Q: What does RPBE on r²SCAN geometries give for magnesium diffusion via vacancies in niobium trialuminide (#139) (substitutional on the Al site, paired with an Al vacancy, chemical potentials limited by the elemental phases or spontaneous vacancy formation, competing compounds neglected) (remark: the same calculation in r2SCAN missed its lab check; diffusion in real samples may be far faster)?
A: The activation energy for diffusion including vacancy formation in the niobium-rich limit is 2.52 eV and the activation energy for diffusion including vacancy formation in the aluminum-rich limit is 3.08 eV.

Task: estimate the optB86b-vdW on r²SCAN geometries result for Fe migration by the vacancy mechanism in NbN (P-6m2) (on Nb's site, paired with a vacancy of Nb, rich limits set by the pure elements or spontaneous vacancies, ignoring other compounds) (remark: the same calculation in r2SCAN missed its lab check; diffusion in real samples may be far faster).
Answer: activation energy for diffusion including vacancy formation in the niobium-rich limit 6.05 eV and activation energy for diffusion including vacancy formation in the nitrogen-rich limit 3.38 eV

Q: What does r2SCAN meta-GGA give for sodium diffusion via vacancies in Ni2Al3 intermetallic (#164) (substitutional on the Ni site, paired with a Ni vacancy, chemical potentials limited by the elemental phases or spontaneous vacancy formation, competing compounds neglected) (remark: this method missed its lab check; an upper bound; diffusion in real samples may be far faster)?
A: The activation energy for diffusion including vacancy formation in the nickel-rich limit is 3.48 eV and the activation energy for diffusion including vacancy formation in the aluminum-rich limit is 1.88 eV.

Q: What does optB86b-vdW on r²SCAN geometries give for germanium diffusion via vacancies in columbium carbide (#225) (substitutional on the C site, paired with a C vacancy, chemical potentials limited by the elemental phases or spontaneous vacancy formation, competing compounds neglected) (remark: the same calculation in r2SCAN missed its lab check; diffusion in real samples may be far faster)?
A: The activation energy for diffusion including vacancy formation in the niobium-rich limit is 3.26 eV and the activation energy for diffusion including vacancy formation in the carbon-rich limit is 3.39 eV.

Task: estimate the optB86b-vdW on r²SCAN geometries result for antimony diffusion via vacancies in Mo3Al intermetallic (#223) (Sb_Mo + V_Mo start, lowest-energy pair with Sb on the Al site, rich limits from the elemental phases or spontaneous vacancy formation, competing phases ignored) (remark: the same calculation in r2SCAN missed its lab check; an upper bound; diffusion in real samples may be far faster).
Answer: activation energy for diffusion including vacancy formation in the molybdenum-rich limit 5.11 eV and activation energy for diffusion including vacancy formation in the aluminum-rich limit 4.80 eV

Task: estimate the r2SCAN meta-GGA result for sodium diffusion via vacancies in osmium (#194) (substituting for Os, as a complex with a vacant Os site) (remark: this method missed its lab check on differences between solutes).
Answer: Q with thermal equilibrium vacancies 5.83 eV and E_a for diffusion at constant c_v 2.55 eV

Task: estimate the RPBE on r²SCAN geometries result for platinum diffusion via vacancies in ditantalum carbide (#164) (substitutional on the Ta site, paired with a Ta vacancy, chemical potentials limited by the elemental phases or spontaneous vacancy formation, competing compounds neglected) (remark: the same calculation in r2SCAN missed its lab check; diffusion in real samples may be far faster).
Answer: activation energy for diffusion including vacancy formation in the tantalum-rich limit 7.06 eV and activation energy for diffusion including vacancy formation in the carbon-rich limit 6.07 eV

Task: estimate the PBEsol on r²SCAN geometries result for In migration by the vacancy mechanism in OsAl (Pm-3m) (on Al's site, paired with a vacancy of Al, rich limits set by the pure elements or spontaneous vacancies, ignoring other compounds) (remark: the same calculation in r2SCAN missed its lab check; an upper bound; diffusion in real samples may be far faster).
Answer: activation energy for diffusion including vacancy formation in the osmium-rich limit 5.91 eV and activation energy for diffusion including vacancy formation in the aluminum-rich limit 6.62 eV